[transition-state theory on rev-vdW-DF2//r2SCAN+rVV10] GaN(0001) with 0.75 ML OH + 0.25 ML H2O on the surface Ga atoms, bis(ethylcyclopentadienyl)ruthenium adsorbed, 1.05 nm² cell (remark: not checked against measurements; the polar slab has an unscreened field; the slab has a lower form): activation energy of non-dissociative desorption at 250 °C (Arrhenius) = 0.56 eV, log10 of the rate constant for non-dissociative desorption in s⁻¹ at 150 °C = 10.9, log10 of the rate constant for non-dissociative desorption in s⁻¹ at 250 °C = 12.2, log10 of the rate constant for non-dissociative desorption in s⁻¹ at 350 °C = 13.0
[transition-state theory on ωB97M-V//r2SCAN+rVV10] hydroxylated monoclinic HfO2(-111) surface with 2.3 terminal and 2.3 bridging OH groups per nm², RuO4 adsorbed, 1.31 nm² cell (remark: not checked against measurements): activation energy of non-dissociative desorption at 250 °C (Arrhenius) = 1.02 eV, log10 of the rate constant for non-dissociative desorption in s⁻¹ at 150 °C = 5.6, log10 of the rate constant for non-dissociative desorption in s⁻¹ at 250 °C = 8.0, log10 of the rate constant for non-dissociative desorption in s⁻¹ at 350 °C = 9.5, log10 of the rate constant for non-dissociative desorption in s⁻¹ at 450 °C = 10.6
[transition-state theory on optB88-vdW//r2SCAN+rVV10] amorphous SiO2 with 4.1 OH per 100 Å² of surface, bis(N,N'-diisopropylacetamidinato)cobalt adsorbed, 1.45 nm² cell (remark: not checked against measurements; one patch of a glass that a learned potential made; the slab has a lower form): activation energy of non-dissociative desorption at 250 °C (Arrhenius) = 1.77 eV, log10 of the rate constant for non-dissociative desorption in s⁻¹ at 150 °C = -0.1, log10 of the rate constant for non-dissociative desorption in s⁻¹ at 250 °C = 4.0, log10 of the rate constant for non-dissociative desorption in s⁻¹ at 350 °C = 6.7, log10 of the rate constant for non-dissociative desorption in s⁻¹ at 450 °C = 8.7
[transition-state theory on r2SCAN+rVV10] Ru(0001)-(1×1)-H with H in fcc sites, MoF6 adsorbed, 1.01 nm² cell (remark: not checked against measurements; a structure isn't fully relaxed; another reaction may be faster): activation energy of non-dissociative desorption at 250 °C (Arrhenius) = 0.50 eV, log10 of the desorption prefactor of the molecularly adsorbed species in s⁻¹ at 250 °C = 15.0, log10 of the rate constant for non-dissociative desorption in s⁻¹ at 150 °C = 9.1, log10 of the rate constant for non-dissociative desorption in s⁻¹ at 250 °C = 10.2, log10 of the rate constant for non-dissociative desorption in s⁻¹ at 350 °C = 11.0, log10 of the rate constant for non-dissociative desorption in s⁻¹ at 450 °C = 11.5
[transition-state theory on ωB97M-V//r2SCAN+rVV10] a-Si3N4 surface bearing 4.3 NH2 groups and 4.3 NH groups per nm², tetrakis(dimethylamido)hafnium adsorbed on a full inhibitor layer of phenol (bound by phenol → C6H5O* + H*; 1.7 per nm²), 1.16 nm² cell (remark: not checked against measurements; one patch of a glass that a learned potential made; the slab has a lower form; with estimated vibrations): activation energy of non-dissociative desorption at 250 °C (Arrhenius) = 1.13 eV, log10 of the rate constant for non-dissociative desorption in s⁻¹ at 150 °C = 5.6, log10 of the rate constant for non-dissociative desorption in s⁻¹ at 250 °C = 8.2, log10 of the rate constant for non-dissociative desorption in s⁻¹ at 350 °C = 9.9
[transition-state theory on rev-vdW-DF2//r2SCAN+rVV10] amorphous MoO3 with 4.1 × 10¹⁴ OH/cm² (model of Mo native oxide), bis(ethylcyclopentadienyl)ruthenium adsorbed on a full inhibitor layer of (dimethylamino)trimethylsilane (bound by SiMe3(NMe2) + H* → SiC3H9* + C2H7N; 2.7 per nm²), less one molecule per cell,, 1.46 nm² cell (remark: not checked against measurements; one patch of a glass that a learned potential made; with estimated vibrations): activation energy of non-dissociative desorption at 250 °C (Arrhenius) = 0.96 eV, log10 of the rate constant for non-dissociative desorption in s⁻¹ at 150 °C = 6.8, log10 of the rate constant for non-dissociative desorption in s⁻¹ at 250 °C = 9.0, log10 of the rate constant for non-dissociative desorption in s⁻¹ at 350 °C = 10.5
[transition-state theory on optB88-vdW//r2SCAN+rVV10] bare tungsten(110), MoCl5 adsorbed on a full inhibitor layer of (3-aminopropyl)triethoxysilane (bound by APTES → SiC7H18NO2* + C2H5O*; 1.3 per nm²), less one molecule per cell,, 1.48 nm² cell (remark: not checked against measurements; its electronic state is in doubt; with estimated vibrations): activation energy of non-dissociative desorption at 400 °C (Arrhenius) = 6.43 eV, log10 of the rate constant for non-dissociative desorption in s⁻¹ at 250 °C = -43.3, log10 of the rate constant for non-dissociative desorption in s⁻¹ at 400 °C = -29.4, log10 of the rate constant for non-dissociative desorption in s⁻¹ at 550 °C = -20.7
[transition-state theory on rev-vdW-DF2//r2SCAN+rVV10] bare molybdenum(110), MoCl5 adsorbed on a full inhibitor layer of 1-hexene (bound by BuCHCH2 → BuCHCH2*; 3.3 per nm²), less one molecule per cell,, 1.54 nm² cell (remark: not checked against measurements; the inhibitors move aside, over an unknown barrier; with estimated vibrations): activation energy of non-dissociative desorption at 400 °C (Arrhenius) = 5.84 eV, log10 of the rate constant for non-dissociative desorption in s⁻¹ at 250 °C = -38.2, log10 of the rate constant for non-dissociative desorption in s⁻¹ at 400 °C = -25.6, log10 of the rate constant for non-dissociative desorption in s⁻¹ at 550 °C = -17.7
[transition-state theory on r2SCAN+rVV10] hydroxylated (0001) surface of hexagonal La2O3 with 10.0 OH groups per nm², MoF6 adsorbed, 1.20 nm² cell (remark: not checked against measurements; includes a surface proton's move; the slab has a lower form; the surface has many forms, and lower ones may exist): activation energy of non-dissociative desorption at 250 °C (Arrhenius) = 3.47 eV, log10 of the desorption prefactor of the molecularly adsorbed species in s⁻¹ at 250 °C = 18.8, log10 of the rate constant for non-dissociative desorption in s⁻¹ at 150 °C = -22.5, log10 of the rate constant for non-dissociative desorption in s⁻¹ at 250 °C = -14.6, log10 of the rate constant for non-dissociative desorption in s⁻¹ at 350 °C = -9.3, log10 of the rate constant for non-dissociative desorption in s⁻¹ at 450 °C = -5.4
[transition-state theory on optB88-vdW//r2SCAN+rVV10] amorphous Ta2O5 with 4.7 OH per 100 Å² of surface, dicarbonyl(methylcyclopentadienyl)(nitrosyl)molybdenum adsorbed, 1.27 nm² cell (remark: not checked against measurements; one patch of a glass that a learned potential made; the slab has a lower form): activation energy of non-dissociative desorption at 250 °C (Arrhenius) = 1.33 eV, log10 of the rate constant for non-dissociative desorption in s⁻¹ at 150 °C = 3.1, log10 of the rate constant for non-dissociative desorption in s⁻¹ at 250 °C = 6.2, log10 of the rate constant for non-dissociative desorption in s⁻¹ at 350 °C = 8.2, log10 of the rate constant for non-dissociative desorption in s⁻¹ at 450 °C = 9.7
[transition-state theory on rev-vdW-DF2//r2SCAN+rVV10] bare TiN(100), Mo(CO)6 adsorbed on a full inhibitor layer of CF3COOH (bound by CF3COOH → C2O2F3* + ½ H2; 5.6 per nm²), less one molecule per cell,, 1.78 nm² cell (remark: not checked against measurements; with estimated vibrations): activation energy of non-dissociative desorption at 250 °C (Arrhenius) = 0.43 eV, log10 of the rate constant for non-dissociative desorption in s⁻¹ at 150 °C = 11.2, log10 of the rate constant for non-dissociative desorption in s⁻¹ at 250 °C = 12.2, log10 of the rate constant for non-dissociative desorption in s⁻¹ at 350 °C = 12.9
[transition-state theory on r2SCAN+rVV10] clean (001) surface of C54-TiSi2, dimethylbis(methylcyclopentadienyl)hafnium adsorbed, 1.57 nm² cell (remark: not checked against measurements; includes a rearrangement of the surface; the slab has a lower form): activation energy of non-dissociative desorption at 250 °C (Arrhenius) = 1.66 eV, log10 of the desorption prefactor of the molecularly adsorbed species in s⁻¹ at 250 °C = 18.3, log10 of the rate constant for non-dissociative desorption in s⁻¹ at 150 °C = -1.6, log10 of the rate constant for non-dissociative desorption in s⁻¹ at 250 °C = 2.2, log10 of the rate constant for non-dissociative desorption in s⁻¹ at 350 °C = 4.8, log10 of the rate constant for non-dissociative desorption in s⁻¹ at 450 °C = 6.6
[transition-state theory on r2SCAN+rVV10] bare copper(111), (benzene)(1,3-cyclohexadiene)ruthenium adsorbed on a full inhibitor layer of aniline (bound by aniline → C6H6N* + ½ H2; 5.4 per nm²), less one molecule per cell,, 1.48 nm² cell (remark: not checked against measurements; with estimated vibrations): activation energy of non-dissociative desorption at 250 °C (Arrhenius) = 0.57 eV, log10 of the desorption prefactor of the molecularly adsorbed species in s⁻¹ at 250 °C = 17.9, log10 of the rate constant for non-dissociative desorption in s⁻¹ at 150 °C = 11.1, log10 of the rate constant for non-dissociative desorption in s⁻¹ at 250 °C = 12.4
[transition-state theory on rev-vdW-DF2//r2SCAN+rVV10] bare iridium(111), MoCl5 adsorbed on a full inhibitor layer of aniline (bound by aniline → aniline*; 1.3 per nm²), 1.59 nm² cell (remark: not checked against measurements; with estimated vibrations): activation energy of non-dissociative desorption at 400 °C (Arrhenius) = 3.64 eV, log10 of the rate constant for non-dissociative desorption in s⁻¹ at 250 °C = -16.0, log10 of the rate constant for non-dissociative desorption in s⁻¹ at 400 °C = -8.2, log10 of the rate constant for non-dissociative desorption in s⁻¹ at 550 °C = -3.2
[transition-state theory on ωB97M-V//r2SCAN+rVV10] amorphous Al2O3 with 7.2 OH per 100 Å² of surface, bis(acetylacetonato)dioxomolybdenum adsorbed on a full inhibitor layer of bis(dimethylamino)dimethylsilane (bound by SiMe2(NMe2)2 + H* → SiC4H12N* + C2H7N; 1.8 per nm²), 1.11 nm² cell (remark: not checked against measurements; crowded by its periodic images; one patch of a glass that a learned potential made; the slab has a lower form; with estimated vibrations): activation energy of non-dissociative desorption at 250 °C (Arrhenius) = 0.75 eV, log10 of the rate constant for non-dissociative desorption in s⁻¹ at 150 °C = 9.7, log10 of the rate constant for non-dissociative desorption in s⁻¹ at 250 °C = 11.4, log10 of the rate constant for non-dissociative desorption in s⁻¹ at 350 °C = 12.5